Compound & Space group & Case & Theory & Remark & Result \\
\hline
AlBGa$_{2}$N$_{4}$ & #111 & +0.75% biaxial strain in the (001) plane & PET-OMAD-S (machine-learned potential) & - & isotropic average of the lattice thermal conductivity tensor at room temperature 73.99 W/m-K; phonon thermal conductivity κ$_{ph}$ in the plane normal to c at room temperature 80.30 W/m-K; κ$_{L}$,c(300 K) 61.38 W/m-K; average lattice thermal conductivity of the isotopically pure crystal at room temperature 80.01 W/m-K \\
spinel hafnium(IV) nitride & - & - & PET-MAD-S 1.6 (machine-learned potential) & - & isotropic average of the lattice thermal conductivity tensor at room temperature 20.63 W/m-K; average lattice thermal conductivity of the isotopically pure crystal at room temperature 20.78 W/m-K \\
AsMg$_{2}$Na$_{2}$Sb & #99 & 1 + 1 superlattice & PBEsol & doubtful: two programs disagree under PBEsol & isotropic average of the lattice thermal conductivity tensor at room temperature 1.488 W/m-K; phonon thermal conductivity κ$_{ph}$ in the plane normal to c at room temperature 1.724 W/m-K; κ$_{L}$,c(300 K) 1.018 W/m-K; average lattice thermal conductivity of the isotopically pure crystal at room temperature 1.513 W/m-K \\
Al$_{3}$InSb$_{4}$ & #215 & at 3 GPa & PET-OMat-S (machine-learned potential) & - & isotropic average of the lattice thermal conductivity tensor at room temperature 13.20 W/m-K; average lattice thermal conductivity of the isotopically pure crystal at room temperature 13.29 W/m-K \\
B3 magnesium telluride & - & - & r²SCAN & - & isotropic average of the lattice thermal conductivity tensor at room temperature 19.19 W/m-K; average lattice thermal conductivity of the isotopically pure crystal at room temperature 20.35 W/m-K \\
IrSbTe & P213 & - & PET-MAD-S 1.6 (machine-learned potential) & - & isotropic average of the lattice thermal conductivity tensor at room temperature 16.91 W/m-K; average lattice thermal conductivity of the isotopically pure crystal at room temperature 17.39 W/m-K \\
Al$_{2}$PSb & #156 & +3% uniaxial strain along [11-20] & PET-OMat-S (machine-learned potential) & - & isotropic average of the lattice thermal conductivity tensor at room temperature 23.24 W/m-K; phonon thermal conductivity κ$_{ph}$ in the plane normal to c at room temperature 26.48 W/m-K; κ$_{L}$,c(300 K) 16.75 W/m-K; average lattice thermal conductivity of the isotopically pure crystal at room temperature 23.63 W/m-K \\
BaSb2O6 & P-31m & - & PBEsol & - & isotropic average of the lattice thermal conductivity tensor at room temperature 7.267 W/m-K; phonon thermal conductivity κ$_{ph}$ in the plane normal to c at room temperature 9.069 W/m-K; κ$_{L}$,c(300 K) 3.663 W/m-K; average lattice thermal conductivity of the isotopically pure crystal at room temperature 7.313 W/m-K \\